Computed values

Within DFT-r2SCAN, magnesium on the zinc site (Mg$_{\mathrm{Zn}}$) (10-fold site) in Zn$_{10}$Cu$_2$Zr (P$\bar{1}$, No. 2) (substituted fraction x = 1/20) is found to have a substitutional energy of 0.53 eV.
Within r2SCAN+rVV10+SOC, tungsten on the bismuth site (W$_{\mathrm{Bi}}$) in Bi$_2$BaO$_6$ (Fddd, No. 70) (substituted fraction x = 1/8) (remark: doubtful: it includes the strain energy of another functional's geometry) is found to have a substitutional energy of -5.76 eV.
Within TM, cadmium on the gallium site (Cd$_{\mathrm{Ga}}$) in GaZnTa$_4$C$_2$ (P$\bar{6}$m2, No. 187) (substituted fraction x = 1/4) (remark: doubtful: it includes the strain energy of another functional's geometry) is found to have a substitutional energy of 0.99 eV.
Gallium on the germanium site (Ga$_{\mathrm{Ge}}$) (site 1 of 7) in Sn$_5$Ge$_7$ (P3m1, No. 156) (substituted fraction x = 1/21) was studied in DFT (LDA) (remark: doubtful: it includes the strain energy of another functional's geometry), where its substitutional energy equals 0.01 eV.
Within AM05, lanthanum on the strontium site (La$_{\mathrm{Sr}}$) in SnInMg$_2$Sr (I4mm, No. 107) (substituted fraction x = 1/9) (remark: doubtful: it includes the strain energy of another functional's geometry) is found to have a substitutional energy of 0.13 eV.
N substituting for O in Sc3InO (R-3m) (1 in 7) was studied in DFT-PBEsol, where its substitutional energy equals 1.65 eV.
Si substituting for Ge (9-fold site) in Ta4Pt5Ge5 (P1) (1 in 10) was studied in optB86b-vdW (remark: doubtful: it includes the strain energy of another functional's geometry), where its substitutional energy equals -0.17 eV.
Within DFT-PBEsol, zirconium on the hafnium site (Zr$_{\mathrm{Hf}}$) (site 1 of 3) in Hf$_5$ScC$_6$ (C2/m, No. 12) (substituted fraction x = 1/20) is found to have a substitutional energy of 0.18 eV.
Within MS-B86bl, Sn substituting for P (site 2 of 3) in In4Al2P3As3 (Pmm2) (1 in 6) (remark: doubtful: it includes the strain energy of another functional's geometry) is found to have a substitutional energy of 1.99 eV.
Within DFT-r2SCAN, As substituting for Sb in Pd6SiSb2 (P31m) (1 in 12) is found to have a substitutional energy of 0.14 eV.
Within MACE-MPA-0 (machine-learned potential), Ta substituting for Ti in Ti3Rh2In3 (P-62m) (1 in 9) is found to have a substitutional energy of 0.80 eV.
Sulfur on the phosphorus site (S$_{\mathrm{P}}$) in IrZrP (Pnma, No. 62) (substituted fraction x = 1/8) was studied in DFT-r2SCAN, where its substitutional energy equals 1.38 eV.
Platinum on the palladium site (Pt$_{\mathrm{Pd}}$) (11-fold site) in Pd$_4$BaB (Pnma, No. 62) (substituted fraction x = 1/16) was studied in PET-OMat-S (machine-learned potential), where its substitutional energy equals -0.16 eV.
Within DFT-HSE06, aluminum on the silicon site (Al$_{\mathrm{Si}}$) (6-fold site) in Cu$_4$Yb$_3$Si$_4$ (C2/m, No. 12) (substituted fraction x = 1/12) (remark: doubtful: it includes the strain energy of another functional's geometry) is found to have a substitutional energy of 0.28 eV.
Within r2SCAN+rVV10, silicon on the aluminum site (Si$_{\mathrm{Al}}$) in cubic Laves phase ytterbium dialuminide (substituted fraction x = 1/16) is found to have a substitutional energy of -0.08 eV.
Lead on the tin site (Pb$_{\mathrm{Sn}}$) (next to 6 S) in SnNbS$_3$Se (P3m1, No. 156) (substituted fraction x = 1/6) was studied in rVV10, where its substitutional energy equals 1.35 eV.